1. the reaction CH3CHCH2* → CH2CHCH2* + H* on Si-terminated CoSi2(111): RPBE//rev-vdW-DF2 (remark: the reactant is unbound in this method, so this means little) activation barrier from the adsorbed reactant 0.61 eV
2. methylated amorphous SiO$_{2}$ as a model for SiOCH, with 2.8 Si–CH$_{3}$ nm⁻² and 1.4 OH nm⁻², pentakis(dimethylamido)tantalum adsorbed on a full inhibitor layer of acetic acid (bound by AcOH + OH* → C2H3O2* + H2O; 0.7 per nm²), 1.45 nm² cell: transition-state theory on HSE06-D3(BJ)//r2SCAN+rVV10 (remark: not checked against measurements; one patch of a glass that a learned potential made; the slab may have a lower form; with estimated vibrations) log10 of the rate constant of molecular desorption in s⁻¹ (150 °C) 11.8
3. gas-phase ligand exchange Ru(acac)2(CO)2 + SiH2Cl2 → Ru(acac)Cl(CO)2 + SiH2ClOC(CH3)(CHC(CH3)(O)), acac: acetylacetonate: ωB97M-V//ωB97X-D3(BJ) (remark: not checked against measurements) reaction enthalpy at 298 K 82.0 kJ/mol, Gibbs energy of reaction at 100 °C and 1 bar 67.6 kJ/mol, Gibbs energy of reaction at 200 °C and 1 bar 63.3 kJ/mol, Gibbs energy of reaction at 300 °C and 1 bar 59.1 kJ/mol, Gibbs energy of reaction at 400 °C and 1 bar 54.7 kJ/mol
4. anti-aligned HfSe$_{2}$ bilayer in the AbC AcB registry, under a vertical pressure of 4 GPa, sites lettered from the bottom, anions in capitals: HSE06 on r2SCAN+rVV10 geometries (remark: not checked against measurements) valence band maximum relative to the vacuum above (at Γ) -6.026 eV, share of the valence band maximum on layer 1 from the bottom 66 %, share of the valence band maximum on layer 2 from the bottom 34 %, conduction band minimum relative to the vacuum above (at M) -4.808 eV, share of the conduction band minimum on layer 1 from the bottom 28 %, share of the conduction band minimum on layer 2 from the bottom 72 %